With PBEsol, we obtain for (Zn, Hf)-codoped w-AlN with Zn on 16.7% and Hf on 16.7% of cation sites (film orientation (0001), 0% biaxial strain, single quasi-random Al32Zn8Hf8N48 supercell, mono-domain) (remark: not checked against measurements) a piezoelectric constant e33 of 2.22 C/m², a piezoelectric constant e31 of -0.68 C/m², a piezoelectric constant e15 of -0.32 C/m² and a piezoelectric constant e31,f of a clamped film of -1.79 C/m².